Calculated properties

rev-vdW-DF2 gives platinum palladium selenide (PtPdSe4) (P21/c, No. 14) ((001) plane strained biaxially by +3%, remaining dimensions unchanged) a mean distance to the nearest neighbour of 2.480 Å, a shortest distance from Se to its first shell of neighbours of 2.471 Å and a longest distance from Se to its first shell of neighbours of 2.509 Å.
GGA-PBEsol predicts that Mn6ZnGeC2 (P4/mmm) (+2.25% shear strain between [100] and [001]) has a mean distance to the nearest neighbour of 2.030 Å, a shortest distance from Zn to its first shell of neighbours of 2.655 Å and a longest distance from Zn to its first shell of neighbours of 2.777 Å.